DFT results

* Ti2RuAl in P4/mmm: DFT-PBE resistivity times mean free path, ρλ (in the basal plane) 9.664 10⁻¹⁶ Ω m², resistivity times mean free path, ρλ (along c) 15.67 10⁻¹⁶ Ω m²
* TiAlCu2 in P4mm: DFT-PBEsol resistivity times mean free path, ρλ (in the basal plane) 10.89 10⁻¹⁶ Ω m², resistivity times mean free path, ρλ (along c) 8.836 10⁻¹⁶ Ω m²
* dicalcium nitride (Ca2N) in R-3m, pressurized to 1.5 GPa: DFT-PBEsol resistivity times mean free path, ρλ (in the basal plane) 21.75 10⁻¹⁶ Ω m², resistivity times mean free path, ρλ (along c) 228.9 10⁻¹⁶ Ω m²
* hcp scandium in P6_3/mmc: DFT-PBE resistivity times mean free path, ρλ (in the basal plane) 14.11 10⁻¹⁶ Ω m², resistivity times mean free path, ρλ (along c) 5.252 10⁻¹⁶ Ω m²